* In₂Sb₂S₃Se₃ (space group #160): HSE06+D3(BJ) calculated band gap E_g 1.2 eV